{"compound": "TaMnBa₂O₆(001) surface", "space_group": "No. 139", "system": "a half-occupied layer of Ba termination above O", "method": "r2SCAN+U", "tensile surface stress averaged over directions [N/m]": -0.2}
{"compound": "Sn₂Ba₃P₄", "space_group": "No. 14", "system": "point defect Ge_{P}, atomic position 4e: 0.47, 0.07, 0.28", "method": "r2SCAN+rVV10 with HSE06 band edges", "zero phonon line (electron capture at charge 0) [eV]": 0.72, "relaxation energy (electron capture at charge 0) [eV]": 0.17, "mean phonon energy (electron capture at charge 0) [meV]": 23, "lower bound on the Huang Rhys factor (electron capture at charge 0)": 7.3, "classical barrier to nonradiative capture (electron capture at charge 0) [eV]": 0.43, "emission peak if radiative (electron capture at charge 0) [eV]": 0.54}
{"compound": "Gd0.875Sc0.125AlO3", "space_group": "Pnma", "system": "random alloy", "method": "DFT-r2SCAN", "mixing energy [meV/atom]": 13.5, "interaction parameter [eV per shared site]": 0.619, "density [g/cm³]": 7.06, "volume above Vegard's law [%]": 0.3}
{"compound": "ZrHfO₄", "space_group": "No. 7", "system": "nearest-neighbor La_{Zr}–Sr_{Hf} pair, ordered alloy", "method": "DFT-r2SCAN", "binding energy (positive if they attract) (La_Zr(0) + Sr_Hf(0) → La_Zr–Sr_Hf(0)) [eV]": 0.35, "binding energy (positive if they attract) (La_Zr(-1) + Sr_Hf(0) → La_Zr–Sr_Hf(-1)) [eV]": 0.32, "binding energy (positive if they attract) (La_Zr(-1) + Sr_Hf(-2) → La_Zr–Sr_Hf(-3)) [eV]": -0.18}
{"compound": "CuAu-ordered CuInS2", "space_group": "P-4m2", "system": "Sn on In's site", "method": "r2SCAN with HSE06 band edges", "transition level above valence band (+1/0) [eV]": 1.10, "transition level below conduction band (+1/0) [eV]": 0.02}
{"compound": "Co₃U₂Si", "space_group": "No. 194", "system": "neutral point defect v_{Si}, Si-rich", "method": "DFT-r2SCAN", "unrelaxed formation energy [eV]": 4.14, "change of net moment [μB]": 0.0}
{"compound": "ZrAc₂Cs₂Se₆", "space_group": "No. 12", "system": "point defect v_{Cs}, under the most favorable growth conditions for the defect", "method": "r2SCAN+rVV10 with HSE06 band edges", "remark": "further charges may be stable", "formation energy with Fermi level in mid gap [eV]": 0.72}
{"compound": "SrVₓRu₁₋ₓO₃ (x = 0.5)", "space_group": "No. 221", "system": "randomly mixed alloy", "method": "r2SCAN+U", "energy of formation [eV/atom]": -2.54}